DFT results

TiSe2, sheet, -0.5% biaxial strain in its plane by PET-OMat-S (machine-learned potential) => total energy per atom referenced to zero strain 0.399 meV per atom, average in-plane stress σ<sub>2D</sub> (+ tensile, − compressive) -0.364 N/m